First-principles data

Q: What does DFT-r2SCAN give for Zr3GeO8 (I-42m) (-1% biaxial strain in the (110) plane)?
A: The relative change in the (110) interplanar spacing is 0.808 %.

Task: estimate the SCAN result for tetragonal HfTaAl2 (P4/mmm).
Answer: density of electronic states g(E) within roughly 0.2 eV on either side of the Fermi level 0.579 states/eV per atom

Task: estimate the DFT (LDA) result for scheelite-type lanthanum arsenate (remark: doubtful: it includes the strain energy of another functional's geometry).
Answer: ΔE_f -2.72 eV/atom
In experiments on LaAsO4 (P21/c), the formation enthalpy is -1556.9 kJ/mol, or -2.6894 eV/atom (298 K).

Q: What does DFT-HSE06 give for Ga2AlPSb2 (I-4m2)?
A: The ΔE_f is 0.09 eV/atom.

Task: estimate the sX-LDA result for tetragonal Ti2Si2TeSe (P4mm).
Answer: density of electronic states g(E) within roughly 0.2 eV on either side of the Fermi level 0.141 states/eV per atom

Task: estimate the DFT-r2SCAN result for tetragonal Ca2CuO4 (I4/mmm) (using the Sr2CuO4 cell parameters).
Answer: density of electronic states g(E) within roughly 0.2 eV on either side of the Fermi level 0.421 states/eV per atom

Task: estimate the SevenNet-0 (machine-learned potential) result for orthorhombic Pd3Cu5 (Cmmm) (under uniaxial strain of +0.8% in the [001] direction).
Answer: strain energy E_s 0.214 meV atom⁻¹ and uniaxial stress (tension positive) 0.643 GPa

Task: estimate the DFT (LDA) result for LaY2Cu (P4/mmm) (remark: doubtful: it relaxed to a cell whose proportions differ from the given one's by over 8%).
Answer: ΔE_f -0.09 eV/atom

Q: What does DFT-PBEsol give for rhombohedral SrPdH6 (R-3m) (uniaxial [0001] strain of -2.25%, laterally clamped) (remark: without LO-TO splitting)?
A: The highest-frequency Γ mode without LO–TO splitting is 1974 1/cm.

Q: What does GFN1-xTB (tight binding) give for trigonal BeSe (beryllium selenide) (P-3m1)?
A: The average volume per atom is 19.2 Å³ per atom.

Task: estimate the HISS+SOC result for Cd4Hg3S6Se (R3m) (at 1 GPa).
Answer: calculated lowest direct band-gap energy E_dir 0.942 eV

Task: estimate the PET-OMat-S+D3(BJ) (machine-learned potential) result for trigonal HfSSe (P3m1) (-2.4% equibiaxial strain in (0001)).
Answer: lowest zone-center optical phonon frequency (negative if imaginary) 22.97 1/cm

Task: estimate the DFT-r2SCAN result for monoclinic Cu4Al (C2/m).
Answer: ΔE_f -0.16 eV/atom

Q: What does DFT-r2SCAN give for tetragonal LaCo2B2 (I4/mmm) (at 12 GPa)?
A: The relative volume variation is -7.114 %.

Task: estimate the DFT-HSE06 result for tetragonal Ni2B (dinickel boride) (I4/mcm) (at 4.5 GPa) (remark: without LO-TO splitting).
Answer: highest-frequency Γ mode without LO–TO splitting 476 1/cm

Task: estimate the rev-vdW-DF2 result for rhombohedral CaCdPH (R-3m) (remark: without LO-TO splitting).
Answer: highest-frequency Γ mode without LO–TO splitting 1174 1/cm

Task: estimate the DFT-r2SCAN result for Ti3WAu2 (P4/mmm).
Answer: density of electronic states g(E) within roughly 0.2 eV on either side of the Fermi level 0.852 states/eV per atom, spin polarisation near the Fermi level 6.41 %, ħω_p (directional average) 4.242 eV, intraband plasma frequency ω_p (E ∥ ab) 4.607 eV, bare c-axis plasma frequency ω_p,c 3.398 eV and direction-averaged resistivity scaling figure of merit (ρ_0λ) 11.04 10⁻¹⁶ Ω m²

Task: estimate the DFT-PBEsol result for NaZnAsO4 (I-4) (+2% uniaxial strain along [100]).
Answer: total (electronic + ionic) dielectric constant 7.7

Task: estimate the DFT-HSE06 result for rhombohedral InBNP (R3m).
Answer: calculated VBM–CBM gap 0.93 eV

Task: estimate the DD-r2SCANH result for orthorhombic CaO2 (calcium peroxide) (Cmcm).
Answer: calculated lowest direct band-gap energy E_dir 6.921 eV

Task: estimate the DFT-HSE06 result for CdHg2MgSSe3 (Pm).
Answer: average volume per atom 27.6 Å³ per atom

Task: estimate the DD-RSH-CAM result for trigonal TiSi3C4 (P3m1) (at 5 GPa).
Answer: calculated VBM–CBM gap 1.73 eV

Q: What does MACE-MPA-0 (machine-learned potential) give for Ta2Nb3 (Fmmm)?
A: The polycrystalline shear modulus in the Voigt-Reuss-Hill approximation is 12.87 GPa, the isotropic Young's modulus in the Voigt–Reuss–Hill (VRH) scheme is 37.69 GPa, the Poisson's ratio (Voigt–Reuss–Hill average) is 0.465, the polycrystalline longitudinal sound velocity is 4.094 km s⁻¹, the aggregate shear-wave velocity V_S is 1.053 km s⁻¹ and the Θ_D (elastic) is 135.7 K.
As measured, Nb0.6Ta0.4 (alloy, Im-3m) has a Debye temperature of 260 K.

Task: estimate the HISS result for tetragonal VAu3 (P4/nmm).
Answer: density of electronic states g(E) within roughly 0.2 eV on either side of the Fermi level 0.377 states/eV per atom

Task: estimate the DFT-PBEsol result for HfTiB4 (P6/mmm) (2 + 2 superlattice).
Answer: calculated VBM–CBM gap 0.00 eV

Task: estimate the DFT-r2SCAN result for rhombohedral LuInSe2 (R3m) (-1% equibiaxial strain in (0001)).
Answer: lowest zone-center optical phonon frequency (negative if imaginary) 38.19 1/cm

Task: estimate the DFT-r2SCAN result for Ti2AuB2 (Cmmm).
Answer: density of electronic states g(E) within roughly 0.2 eV on either side of the Fermi level 0.367 states/eV per atom

Task: estimate the DFT-PBEsol result for trigonal TiAs2O6F2 (P-3m1).
Answer: mean high-frequency relative permittivity 3.589, polarization-averaged long-wavelength refractive index 1.895 and signed birefringence (n_ε − n_ω) -0.322

Task: estimate the DFT-r2SCAN result for orthorhombic ScZnRhO4 (Imma).
Answer: lowest zone-center optical phonon frequency (negative if imaginary) 124.0 1/cm

Task: estimate the DFT-HSE06 result for tetragonal Hf3Cu2 (I4/mmm) (at 4 GPa).
Answer: density of electronic states g(E) within roughly 0.2 eV on either side of the Fermi level 0.527 states/eV per atom

Q: What does DFT-r2SCAN give for monoclinic LaAgSe2 (P2/m)?
A: The ΔE_f is -1.49 eV/atom.

Task: estimate the DFT-PBEsol result for monoclinic K2ThCl4IBr (Cm).
Answer: average volume per atom 34.8 Å³ per atom